Simulation summary

tetragonal AgCuTlInS<sub>4</sub> (I-4), on the lattice of AgCuTlInSe4 | B3LYP | calculated band gap: 0.49 eV